DFT results

Calculations on orthorhombic Ga2AlAsSb2 (Imm2) with TASK yield a hole eff. mass (directional harmonic avg.) of 0.165 m_0. Calculations on rhombohedral Cd2AlBiO6 (R3) with M11-L yield a hole eff. mass (directional harmonic avg.) of 2.338 m_0. With MN15-L, we obtain for tetragonal ordered Mg0.5Hg0.5SiAs2 (I-4) a hole eff. mass (directional harmonic avg.) of 0.321 m_0. Calculations on tetragonal MgAl2Se4 (I-4) with r²SCAN+D3(BJ) (remark: doubtful) yield a hole eff. mass (directional harmonic avg.) of 1.336 m_0. With r²SCAN+rVV10, we obtain for rhombohedral FrRuF6 (R-3) (remark: doubtful) a hole eff. mass (directional harmonic avg.) of 4.275 m_0. Calculations on orthorhombic ordered Al0.8Ga0.2As (Imm2) with AM05 yield a hole eff. mass (directional harmonic avg.) of 0.209 m_0. With PBEsol, we obtain for Cs3VO2S2 (Imm2) a hole eff. mass (directional harmonic avg.) of 3.957 m_0. Calculations on monoclinic NiNb2O6 (C2/m) with WC (remark: doubtful) yield a hole eff. mass (directional harmonic avg.) of 1.343 m_0. Calculations on triclinic ordered CoIrSb2Te0.5Se1.5 (P1) with SOGGA (remark: doubtful) yield a hole eff. mass (directional harmonic avg.) of 0.313 m_0. Calculations on Rb2AuI (P4/mmm) with r2SCAN yield a hole eff. mass (directional harmonic avg.) of 0.455 m_0. With r2SCAN, we obtain for NaCuHgGeSSe3 (P1) a hole eff. mass (directional harmonic avg.) of 0.305 m_0. With BLYP, we obtain for Rb2PbZnF6 (Fm-3m) a hole eff. mass (directional harmonic avg.) of 0.940 m_0.